crystal	space group	case	functional	remark	ΔE relative to Pnma [meV/atom]
MnAs	P63/mmc, #194	P63/mmc before relaxation	MS2	doubtful: it includes the strain energy of another functional's geometry	10.20
BaCl2	P-3m1, #164	-	PBE+D3(BJ)	-	138.8
PtSi	P63mc, #186	-	MS2	doubtful: it includes the strain energy of another functional's geometry	432.7
MoO3	Cmcm	-	rVV10	-	19.89
PbF2	P42/mnm, #136	-	PET-MAD-S 1.6 (machine-learned potential)	-	80.69
HfSi	Pm-3m	-	r2SCAN	doubtful: it includes the strain energy of another functional's geometry	662.2
cubic CsPbBr3	Pm-3m	-	CHGNet 0.3.0 (machine-learned potential)	-	19.55
SnS	F-43m, #216	-	LDA	doubtful: it includes the strain energy of another functional's geometry	405.9
SnSe	P63mc, #186	-	rev-vdW-DF2	-	165.4
Ni2In-type CaH2	-	-	PET-OMat-S (machine-learned potential)	-	52.32
HAlO2	Pmmn, #59	-	PBEsol+D3	doubtful: it includes the strain energy of another functional's geometry	94.10
tetragonal SrHfO3	I4/mcm, #140	-	WC	doubtful: it includes the strain energy of another functional's geometry	8.04